According to r2SCAN meta-GGA, a Ga atom (bonded to 4 O and 1 H; to 4 O without the defect; 1.81 Å from the defect) at interstitial H (charge -1; as H on metal; nearest metals Ga at 1.7 Å, Ga at 1.8 Å, Ga at 2.5 Å, In at 2.8 Å and Ga at 3.2 Å) in amorphous InGaZnO4 (cooled at 270 K/ps) (remark: not checked against measurements; a learned potential made the glass; usually not the lowest form at this charge; includes a lasting rearrangement of the glass; without the cell's charged background, about 0.2 eV higher per unit of positive charge; with the core hole its sign may differ) has an initial-state Ga 1s binding energy relative to the average for gallium in the defect-free film of -0.12 eV and an initial-state gallium 1s core-electron binding energy minus that of the same atom without the defect of -0.03 eV.